crystal & space group & case & theory & remark & result \\
\hline
Q³ α-cristobalite SiO2(101) surface (4.9 SiOH nm⁻²) & - & band of the O-H stretch of weakly hydrogen-bonded OH bonded to Si (the 2nd highest in wavenumber of 3 such; one mode per cell) at the reacting site after the step Hf-O-H* + ZrCl4 → Hf-O-ZrCl3* + HCl (earlier: HfCl4 binds at O-H and loses Cl as HCl, then H2O replaces the grafted group's Cl with OH, releasing HCl (three times)), cell covering 1.6 square nanometres & GGA-PBEsol & the product may have lower forms & average length of the stretching bonds 0.981 Å \\
amorphous InGaZnO_x (In/Ga/Zn molar ratio 3/2/1) & - & H atom (neighbours Ga at 1.67 Å (which has 4 O), Zn at 1.69 Å (3 O); nearest O at 2.32 and 2.42 Å) at interstitial H (charge -1; as H on metal; nearest metals Ga at 1.7 Å, Zn at 1.7 Å, Ga at 2.4 Å, In at 2.9 Å and In at 2.9 Å) & LAK on r2SCAN geometries & such values missed their lab check, which had only other elements; a learned potential made the glass; usually not the lowest form at this charge & ²H quadrupolar coupling constant (C_Q) 0.055 MHz; electric-field-gradient (EFG) asymmetry η 0.77 \\
an In dangling bond (backed by two As and two O) with Si in place of the In near the interface of Al2O3 on In-terminated InAs(001) & - & 1.0 Å into the InAs from interface 1, the upper cation-terminated (001) face of InAs against Al2O3 & TASK & one site in one model; one charge is only metastable; the defect moves or rebonds away from this site; the same calculation in HSE06 missed its lab check & defect transition level (+2/0) above EV of InAs 0.87 eV; defect transition level (+1/0) above EV of InAs 0.58 eV \\
4-atom Re nanocluster on the CH3-capped Si(111) surface, one CH3 per top Si atom & - & lowest-energy isomer identified, without surface reaction & r2SCAN+rVV10 & this method missed its lab check; may include a change of the surface itself & energy per metal atom referenced to the bulk phase of the metal 4.69 eV; average energy per atom needed to remove all atoms of the cluster from the surface to vacuum as free atoms 3.27 eV \\
Si-terminated PtSi(011) with one Pt atom 1.0 Å below the surface replaced by Sc & - & off-site relaxation of Sc, indices for a cell with b < a < c & rev-vdW-DF2 & - & Sc height above the topmost atoms of the clean surface -0.17 Å; distance of Sc from the ideal lattice position 0.85 Å; r(Sc–nearest Si) 2.60 Å; r(Sc–nearest Pt) 2.80 Å; atoms-in-molecules (AIM) charge of scandium 1.45 e; max. host atom displacement 0.29 Å \\
free-standing (-111) slab of monoclinic (P21/c) Hf0.5Zr0.5O2 with 6 cation layers & - & Hf and Zr in alternate planes, bare, doped with 1 Ce for Hf per 44 Å² cell, dopants in the middle layers & one-shot HSE06 on r2SCAN+rVV10 orbitals and geometries & not checked against measurements & doping energy per Ce atom, fluorite CeO2 source and m-HfO2 sink 0.798 eV per Ce \\
HfZrO4 & Pc & Al on Zr's site next to N on O's site, polar orthorhombic phase, Hf and Zr in alternate (001) planes, charge +1, spin 1/2, on the O site with 1 Hf and 2 Zr at a mean 2.11 Å, about C1 symmetry, nucleus: Zr with 7 O at 2.09 to 2.31 Å, 3.13 Å from the atom with the most spin & DD-PBE0 on HSE06 geometries & the isotropic part is numerically unsure by about 3 MHz; the isotropic part lacks core polarization & a_iso(⁹¹Zr) -16.4 MHz \\
InAlP2 in the P-4m2 structure with 3.12% substitution of Al by Cd (3.4×10²⁰ cm⁻³) & - & chemically ordered alloy, periodic neutral impurities, r2SCAN lattice of the undoped host, spin-orbit coupling neglected & LAK on r2SCAN geometries & not checked against measurements & energy shift of the top of the valence band on doping, with the cores of the host atoms lined up 0.063 eV; retained spectral weight at the valence band maximum (VBM) 89 %; fraction of the valence band edge state on cadmium 2.1 %; energy shift of the bottom of the conduction band on doping, with the cores of the host atoms lined up 0.026 eV; spectral weight retained by the conduction band edge 98 %; Cd character of the CBM 0.4 % \\
indium zinc oxide (amorphous, 1 In per 5 Zn) & - & Zn atom (neighbours O at 1.97, 1.98 and 1.99 Å; H at 1.66 Å; nearest metal Zn at 2.80 Å; 1.66 Å from the defect) at interstitial H (charge -1; as H on metal; nearest metals Zn at 1.7 Å, Zn at 1.7 Å, Zn at 2.9 Å, Zn at 3.1 Å and Zn at 3.2 Å) & r2SCAN ΔSCF & not checked against measurements; a learned potential made the glass; usually not the lowest form at this charge; without the cell's charged background, about 0.2 eV higher per unit of positive charge & Zn 2p core-level shift (CLS) from the mean Zn binding energy in the pristine film 0.02 eV \\
amorphous In-Ga-Zn oxide (In:Ga:Zn = 4:1:1) & - & O atom (bonded to 3 In; 2.78 Å from the defect) at an O vacancy holding two H (charge 0; as two H on metals; the missing O was bonded to 4 In; nearest metals In at 2.1 Å, In at 2.2 Å, In at 2.3 Å, In at 2.4 Å and Ga at 3.2 Å) & HSE06 on r2SCAN geometries & such values missed their lab check; a learned potential made the glass & NQCC C_Q for ¹⁷O 5.84 MHz \\
amorphous InGaZnO_x (In/Ga/Zn molar ratio 1/3/6) & - & O atom (neighbours Ga at 1.83 Å (which has 4 O), Ga at 1.84 Å (4 O), Zn at 1.99 Å (4 O)), quenched structure 7, no defects & r2SCAN ΔSCF & not checked against measurements; a learned potential made the glass & O 1s core-level shift (CLS) from the mean O binding energy in the pristine film 0.13 eV \\
superlattice of alternating (001) layers of perovskite BaTiO3 and BaZrO3 & - & 2 and 2 cation planes in turn, stress-free, space group Pnc2, pseudocubic axes a ≤ b, single domain at 0 K and fixed strain & DFT-LDA & the same calculation in r2SCAN+rVV10 missed its lab check; the cell is polar, so this may be a frozen ferroelectric's response & relative permittivity perpendicular to the layers, evaluated between ±1 MV/cm 55.2; P(1 MV/cm) − P(0) normal to the layers 4.80 μC cm⁻²; dielectric energy density under a field of 1 MV/cm applied normal to the layers 2.37 J/cm³ \\